First-principles data

With r2SCAN+U, we obtain for La2MgMnO6 (R-3) a density of 6.45 g/cm³ and an energy above competing phases of -76 meV/atom. With DFT-r2SCAN, we obtain for C4Hf2Ti3 (C2/m) a density of 8.26 g/cm³, an energy above competing phases of 51 meV/atom, a cohesive energy of 7.30 eV/atom and a states at Fermi level of 0.25 per eV per atom. With rev-vdW-DF2, we obtain for HfIn2S3 (P2_1/m) a density of 5.69 g/cm³ and an energy above competing phases of -7 meV/atom. Calculations on KO4Re (I4_1/a) with r2SCAN+rVV10 yield a density of 4.91 g/cm³, an energy above competing phases of -206 meV/atom and a cohesive energy of 5.45 eV/atom. In the lab, it shows a density of 4.68 g/cm³ (tetragonal). Calculations on Ga8Se (I4/mmm) with DFT-r2SCAN yield a density of 6.20 g/cm³, an energy above competing phases of 310 meV/atom, a cohesive energy of 2.65 eV/atom and a states at Fermi level of 0.40 per eV per atom. With DFT-r2SCAN, we obtain for Ca2Ge2O7Zn (P-42_1m) a density of 4.10 g/cm³, an energy above competing phases of 29 meV/atom and a cohesive energy of 5.13 eV/atom. With DFT-r2SCAN, we obtain for Mg3Pt12Sb (P4/mmm) a density of 16.98 g/cm³, an energy above competing phases of 20 meV/atom, a cohesive energy of 5.27 eV/atom and a states at Fermi level of 0.74 per eV per atom. With DFT-r2SCAN, we obtain for ordered Mg0.25Cd0.75S (P-43m) a density of 4.12 g/cm³, an energy above competing phases of 11 meV/atom and a cohesive energy of 3.11 eV/atom. Calculations on stannite Cu2ZnGeS4 (I-42m) with DFT-r2SCAN yield a density of 4.41 g/cm³, an energy above competing phases of -1 meV/atom and a cohesive energy of 3.68 eV/atom. Experiment gives Cu2ZnGeS4 (I-42m) a density of 4.354 g/cm³ (stannite, 300 K, X-ray). Calculations on F8SrY2 (C2/m) with DFT-r2SCAN yield a density of 4.77 g/cm³, an energy above competing phases of 22 meV/atom and a cohesive energy of 5.94 eV/atom. With DFT-r2SCAN, we obtain for MnNaSb (P4/nmm) a density of 4.48 g/cm³, an energy above competing phases of -155 meV/atom and a cohesive energy of 2.80 eV/atom. Experiment gives it a density of 4.39 g/cm³ (Cu2Sb type, measured density). With r2SCAN+rVV10, we obtain for Al4C5Ta2 (R-3m) a density of 7.17 g/cm³, an energy above competing phases of 45 meV/atom, a cohesive energy of 6.73 eV/atom and a states at Fermi level of 0.13 per eV per atom. With r2SCAN+rVV10, we obtain for Au8Mn (I4/mmm) a density of 17.67 g/cm³, an energy above competing phases of 12 meV/atom, a cohesive energy of 3.87 eV/atom and a states at Fermi level of 0.36 per eV per atom. Calculations on GaS (R-3m) with r2SCAN+D4 yield a density of 3.90 g/cm³ and an energy above competing phases of 5 meV/atom. Experimentally, GaS (P63/mmc) has a density of 3.86 g/cm³ (298 K). Calculations on NiO5Ti2 (Cmcm) with DFT-r2SCAN yield a density of 4.34 g/cm³, an energy above competing phases of 34 meV/atom and a cohesive energy of 6.28 eV/atom. With DFT-r2SCAN, we obtain for AlB2-type B2Y a density of 5.04 g/cm³, an energy above competing phases of -5 meV/atom, a cohesive energy of 6.13 eV/atom and a states at Fermi level of 0.28 per eV per atom. In experiments on B2Y (P6/mmm), the density is 5.05 g/cm³ (AlB2 type, calculated from lattice parameters). Calculations on AlInS2Se (Cc) with DFT-r2SCAN yield a density of 3.63 g/cm³, an energy above competing phases of 50 meV/atom and a cohesive energy of 3.82 eV/atom. With r2SCAN+rVV10, we obtain for K3SbSe4 (R3c) a density of 3.67 g/cm³, an energy above competing phases of -30 meV/atom and a cohesive energy of 3.07 eV/atom. Calculations on CaCu3Zn2 (P6/mmm) with DFT-r2SCAN yield a density of 6.41 g/cm³, an energy above competing phases of 0 meV/atom, a cohesive energy of 2.98 eV/atom and a states at Fermi level of 0.35 per eV per atom. Calculations on Rh6SiTb2 (Fm-3m) with DFT-r2SCAN yield a density of 10.83 g/cm³, an energy above competing phases of -8 meV/atom and a states at Fermi level of 0.80 per eV per atom. Calculations on AuCs3Si4 (Pmmn) with DFT-r2SCAN yield a density of 4.14 g/cm³, an energy above competing phases of -33 meV/atom and a cohesive energy of 3.25 eV/atom. Calculations on Ti3PbO (Cmcm) with DFT-r2SCAN yield a density of 7.80 g/cm³, an energy above competing phases of 84 meV/atom, a cohesive energy of 5.09 eV/atom and a states at Fermi level of 0.71 per eV per atom. Calculations on holmium orthoferrite (FeHoO3) with r2SCAN+U yield a density of 8.01 g/cm³ and an energy above competing phases of -16 meV/atom. In experiments on it, the density is 7.96 g/cm³ (orthorhombic perovskite). Calculations on Hf2O (Pnnm) with DFT-r2SCAN yield a density of 13.55 g/cm³, an energy above competing phases of 51 meV/atom, a cohesive energy of 7.07 eV/atom and a states at Fermi level of 0.25 per eV per atom. With DFT-r2SCAN, we obtain for Y5Ge3C (P63/mcm) a density of 5.52 g/cm³, an energy above competing phases of 34 meV/atom, a cohesive energy of 5.29 eV/atom and a states at Fermi level of 0.70 per eV per atom. With DFT-r2SCAN, we obtain for B2Fe2Tb (I4/mmm) a density of 8.03 g/cm³, an energy above competing phases of 51 meV/atom and a states at Fermi level of 0.42 per eV per atom. With DFT-r2SCAN, we obtain for ScHfN2 (R-3m) a density of 9.11 g/cm³, an energy above competing phases of -4 meV/atom, a cohesive energy of 7.13 eV/atom and a states at Fermi level of 0.22 per eV per atom. Calculations on LiIO3 (P63) with r2SCAN+U yield a density of 4.52 g/cm³ and an energy above competing phases of -66 meV/atom. Experiment gives LiIO3 (P63) a density of 4.49 g/cm³. Calculations on Ca3Ge4Ru4 (I-43m) with DFT-r2SCAN yield a density of 6.27 g/cm³, an energy above competing phases of 24 meV/atom, a cohesive energy of 4.82 eV/atom and a states at Fermi level of 0.34 per eV per atom. With DFT-r2SCAN, we obtain for Ni5SnAs2 (I4/mmm) a density of 8.84 g/cm³, a cohesive energy of 4.06 eV/atom and a states at Fermi level of 0.396 per eV per atom. With r2SCAN+rVV10, we obtain for Ag2HgSnTe4 (I-42m) a density of 6.50 g/cm³, an energy above competing phases of 18 meV/atom, a cohesive energy of 2.69 eV/atom and a states at Fermi level of 0.01 per eV per atom. With DFT-r2SCAN, we obtain for AlAu2Pd2 (I4/mmm) a density of 13.48 g/cm³, an energy above competing phases of -2 meV/atom, a cohesive energy of 4.24 eV/atom and a states at Fermi level of 0.29 per eV per atom.